First-principles data

| Crystal | Symmetry | Theory | Result |
|---|---|---|---|
| LiBaAgAs2 | I-4m2 | DFT (r2SCAN) | permittivity at 633 nm (ε1) 10; permittivity at 633 nm (ε2) 11 |
| Sn3SbTe2 | I4mm | r²SCAN+rVV10 | reflectance (450 nm) 74 %; reflectance (550 nm) 70 %; reflectance (633 nm) 77 %; reflectance (650 nm) 77 % |